Al3PAs2 (Imm2)
functional: DFT-PBEsol
lowest optical phonon at the zone centre (negative if imaginary): 92.12 cm⁻¹
mean electronic relative permittivity: 9.125
long-wavelength refractive index (mean over directions): 3.021

LiBeP (P4/nmm), +1% isotropic strain within the (001) plane
functional: DFT-PBE
remark: without LO-TO splitting
highest zone-center phonon frequency: 610 cm-1

CoPdCuIn (F-43m), on the lattice of CoNiCuIn
functional: DFT (LDA)
mean distance to the nearest neighbour: 2.523 Å
mean distance from the Pd site to its 8 nearest neighbours: 2.523 Å

Hg2Zn6S7Se (P3m1)
functional: DFT-PBE
mean electron effective mass: 0.11 m_e

HfVN2 (P-6m2)
functional: SCAN
remark: doubtful
mean Fermi velocity: 3.517 10⁵ m/s

K3NaMnCl6 (R-3c), ferromagnetically ordered
functional: PBE+U
theoretical band gap: 4.35 eV

PdCo2Pt3Ni2 (P4mm)
functional: RPBE
volume: 13.7 Å³/atom

Ba2ZrSnO6 (P4/mmm), -2.4% biaxial strain in the (001) plane
functional: DFT-PBEsol
lattice constant a: 4.066 Å
lattice constant c: 8.379 Å
density: 6.961 g/cm³
mean distance to the nearest neighbour: 2.210 Å
shortest distance from Sn to its first shell of neighbours: 2.033 Å
longest distance from Sn to its first shell of neighbours: 2.077 Å